Calculations on BiFe2AlO6 (space group R3) (-2.4% equibiaxial strain in (0001)) with revPBE yield a magnetic moment of 0.00 μB per atom.
Calculations on cubic O$_6$RhSr$_2$V (space group Fm-3m) with DFT (r2SCAN) yield a largest spin moment on one atom of 0.000 μB.
Calculations on hexagonal NiS$_4$V (space group P-6m2) with DFT-LDA yield a magnetic moment of 0.00 μB per atom.
Calculations on rhombohedral AlAsRh$_4$Zr$_2$ (space group R-3m) with DFT (PBEsol) yield a formation energy of -0.78 eV per atom.
With HSE03, we obtain for tetragonal BiSb (space group P4/mmm) (initial space group P4/mmm) a theoretical band gap of 0.00 eV.
With DFT (r2SCAN), we obtain for Y3InGa2N6 (space group P3m1) a formation energy of -0.96 eV per atom.
With DFT (PBE), we obtain for tetragonal GeO$_2$ (space group I4$_1$/amd) (remark: doubtful) an energy relative to the P41212 structure of 55.80 meV/atom.
With WC, we obtain for a free-standing 2D crystal of MoSe$_6$TaZr (remark: doubtful) a spin polarisation near the Fermi level of -6.24 %.
Calculations on tetragonal PdTh$_2$ (space group I4/mcm) with DFT (PBEsol) yield a density of states within about 0.2 eV of the Fermi level of 1.113 states/eV per atom.
Calculations on cubic LiPt$_3$ (space group Pm-3m) with PW91 yield a theoretical band gap of 0.00 eV.
Calculations on tetragonal HfN$_2$Zr (space group P4mm) with PET-MAD-S 1.6 (machine-learned potential) yield a shear modulus (Hill average) of 133.4 GPa, a Young's modulus (Hill average) of 332.4 GPa, an elastic constant C11 of 385.1 GPa, an elastic constant C12 of 191.0 GPa, an elastic constant C13 of 80.71 GPa and an elastic constant C33 of 484.3 GPa.
With DFT (PBE), we obtain for BaCu (space group P63/mmc) a formation energy of -0.08 eV per atom.
Calculations on tetragonal C$_2$SiSn (space group P-4m2) with hybrid DFT (HSE06) yield a theoretical smallest direct gap of 2.730 eV.
With hybrid DFT (HSE06), we obtain for tetragonal NbO$_4$Ti (space group I-4m2) (+1.2% equibiaxial strain in (001)) a largest spin moment on one atom of 0.626 μB.
With DFT (PBEsol), we obtain for monoclinic NbO$_4$Sc (space group P2$_1$) (remark: doubtful: it includes the strain energy of another functional's geometry) a formation energy of -3.15 eV per atom.
Calculations on orthorhombic Al$_4$AsSb$_3$ (space group Amm2) with PET-OMAD-S (machine-learned potential) yield a formation energy of -0.17 eV per atom.